Calculated properties

crystal & symmetry & case & theory & remark & surface energy [J/m²] & lab value \\
\hline
corundum-type In$_2$O$_3$ & R-3c, No. 167 & (0001) facet, t$_{film}$ = 7.3 Å & PBE+D3(BJ) & doubtful: it includes the strain energy of another functional's geometry & 1.31 & - \\
TiW2 & P-3m1 & (11-20) surface, 6.7 Å film & EAM (force field) & - & 2.07 & - \\
LiInO2 & R-3m & (11-20) surface, 9.5 Å film & r²SCAN & doubtful: it includes the strain energy of another functional's geometry & 1.56 & - \\
MoFeAl & I4mm, No. 107 & (1 0 0) facet, t$_{film}$ = 7.1 Å & GGA-PBEsol & doubtful & 3.23 & - \\
B20 RuGe & P213 & (001) surface, 4.8 Å film & LAK & doubtful: it includes the strain energy of another functional's geometry & 1.04 & - \\
TiO$_2$ & Pnma, No. 62 & (0 1 0) facet, t$_{film}$ = 9.4 Å & RPBE & doubtful: it includes the strain energy of another functional's geometry & 0.34 & TiO2 (rutile, P42/mnm): mean surface energy 2.2 J/m² (anhydrous surface) \\
hcp Rh & P6$_3$/mmc, No. 194 & (11-20) facet, t$_{film}$ = 5.5 Å & MEAM (force field) & - & 2.89 & - \\
S & Pm-3m, No. 221 & (0 0 1) facet, t$_{film}$ = 20.3 Å & GGA-PBE & doubtful: the cells may differ in a second way, such as a distortion that only some of them made, so their differences needn't come from the stated change & -0.16 & - \\
MnFeO$_2$ & I4$_1$/amd, No. 141 & (0 0 1) facet, t$_{film}$ = 6.7 Å & GGA-PBE & - & 0.43 & - \\
Co$_2$AgCu & P4mm, No. 99 & (1 1 0) facet, t$_{film}$ = 5.7 Å & GGA-PBE & - & 1.50 & - \\
MnP-type PdGe & - & (0 1 0) facet, t$_{film}$ = 7.0 Å & PET-MAD-S 1.6 (machine-learned potential) & - & 1.18 & - \\
MoRuP & P-62m, No. 189 & (10-10) facet, t$_{film}$ = 21.0 Å & PET-OMat-S (machine-learned potential) & - & 2.49 & - \\
MnCoF$_4$ & Cmmm, No. 65 & (1 0 0) facet, t$_{film}$ = 10.1 Å & GGA-PBEsol & not the ground state & 0.47 & - \\
C49 TiSi$_2$ & - & (0 0 1) facet, t$_{film}$ = 10.6 Å & GGA-PBE & doubtful: it includes the strain energy of another functional's geometry & 1.54 & - \\
Mg2AsCl & R3m & (11-20) surface, 10.9 Å film & DFT-LDA & doubtful: it includes the strain energy of another functional's geometry & 0.05 & - \\
tetragonal BaFe$_2$As$_2$ & - & (1 0 1) facet, t$_{film}$ = 7.6 Å & GGA-PBE & doubtful & 1.05 & - \\
Sc$_2$Se$_3$ & Pnma, No. 62 & (0 1 0) facet, t$_{film}$ = 3.8 Å & SevenNet-l3i5 (machine-learned potential) & - & 0.26 & - \\
TiTaSi$_4$ & C2/m, No. 12 & (1 0 0) facet, t$_{film}$ = 20.4 Å & GGA-PBEsol & - & 1.72 & - \\
cassiterite (SnO$_2$) & - & (1 0 0) facet, t$_{film}$ = 9.5 Å & SevenNet-0 (machine-learned potential) & - & 1.03 & - \\
In4NPAs2 & R3m & (11-20) surface, 8.1 Å film & PET-OMat-S (machine-learned potential) & - & 0.33 & - \\
WP & P-6m2, No. 187 & (11-20) facet, t$_{film}$ = 8.0 Å & DFT-LDA & doubtful: it includes the strain energy of another functional's geometry & 2.85 & - \\
ZrTiSi$_4$ & Amm2, No. 38 & (0 1 0) facet, t$_{film}$ = 3.6 Å & GGA-PBEsol & - & 2.24 & - \\
ScCdInO$_4$ & R3m, No. 160 & (11-20) facet, t$_{film}$ = 5.1 Å & PET-MAD-S 1.6+D3(BJ) (machine-learned potential) & - & 1.40 & - \\
Cu$_2$O & Pn-3m, No. 224 & (1 1 1) facet, t$_{film}$ = 9.8 Å & DFT-LDA & doubtful: it includes the strain energy of another functional's geometry & 1.08 & - \\
rhombohedral InGaAl2Sb4 & R3m & (11-20) face, 4.4 Å thick & GGA-PBEsol & - & 0.47 & - \\
AgCuNiSn & F-43m, No. 216 & (1 1 0) facet, t$_{film}$ = 4.4 Å & GGA-PBE & - & 0.80 & - \\
LaBi$_3$ & Pm-3m, No. 221 & (1 1 1) facet, t$_{film}$ = 11.6 Å & LDA (VWN) & doubtful: it includes the strain energy of another functional's geometry & 0.60 & - \\
TaC & F-43m & (110) surface, 5.1 Å film & PET-MAD-S 1.6 (machine-learned potential) & - & 2.39 & TaC (phase not stated): mean surface energy 1.29 J/m² (1373 K) \\
Al$_2$NP & P3m1, No. 156 & (11-20) facet, t$_{film}$ = 7.0 Å & DFT-LDA & - & 0.57 & - \\
MoPt2 & Immm & (001) surface, 16.5 Å film & MEAM (force field) & - & 2.65 & - \\
CuAl3 & Pm-3m & (111) surface, 6.8 Å film & GGA-PBEsol & doubtful: it includes the strain energy of another functional's geometry & 0.93 & - \\
CaMg2Bi2 & P-3m1 & (11-20) surface, 4.8 Å film & GGA-PBE & - & 0.45 & - \\